Calculated properties

* corundum (aluminum oxide), aluminum-site indium, charge +1, spin 1/2, about C1 symmetry, nucleus: Al with 6 O at 1.82 to 2.00 Å, 1.86 Å from the atom with the most spin: HSE06 (remark: the isotropic part lacks core polarization) isotropic ²⁷Al hyperfine coupling a -26.8 MHz, axial ²⁷Al hyperfine coupling b (A∥ = a + 2b) 0.75 MHz
* wurtzite aluminum nitride, nitrogen-site carbon, charge +2, spin 1/2, about Cs symmetry, nucleus: Al with 3 N at 1.81 Å and 1 C at 2.00 Å, 2.0 Å from the atom with the most spin: DD-PBE0 on HSE06 geometries (remark: this charge is never the stable one; the ground state is unsure; the isotropic part lacks core polarization) isotropic ²⁷Al hyperfine coupling a -10.6 MHz, axial ²⁷Al hyperfine coupling b (A∥ = a + 2b) 0.91 MHz